Calculated properties

Formula	Space group	Functional	Remark	E_f [eV per atom]
MoCuNi2	I-4m2	r²SCAN	-	0.2
La3NbO7	Cmcm	HSE	-	-3.4
MgAl2HfO6	R3	MACE-MPA-0 (machine-learned potential)	-	-3.2
Cd2HgZn2Te5	R3m	GAM	-	-0.3
inverse Heusler Fe2CoGe	-	PET-OMat-S (machine-learned potential)	-	-0.2
Ag2Cu5Al	I4/mmm	MACE-MPA-0 (machine-learned potential)	-	0.0
MnFe7	Fm-3m	HSE	-	0.1
Sc6HfZrCu4	I4/mmm	HSE	-	-0.2
ScGa2AlN4	Pmm2	r²SCAN	-	-1.1
VIr	Pm-3m	RPA@PBEsol	doubtful: it includes the strain energy of another functional's geometry	-0.3
Zn4SnSe5	I4/mmm	HSE	-	-0.5
Cd2InN	P63/mmc	PET-MAD-S 1.6 (machine-learned potential)	-	0.3
CaMg4Ge3	P4/mmm	DFT-LDA	-	-0.4
Mg3SrO4	Cmmm	rSCAN	doubtful: it includes the strain energy of another functional's geometry	-2.8
In2AlP2Bi	P-3m1	PET-MAD-S 1.6 (machine-learned potential)	-	-0.1
AlSbAs2	Cm	PBEsol+SOC	doubtful: it includes the strain energy of another functional's geometry	-0.1